DFT results

Compound, Functional, Valence band offset ΔEv (positive if lower in AlGaN₂) [eV], Conduction band offset ΔEc (positive if lower in AlGaN₂) [eV]
F-43m ZnS(110) on Pmc21 AlGaN2(100) [wurtzite (11-20)], r2SCAN+rVV10 with HSE06 band edges, 0.575, -0.409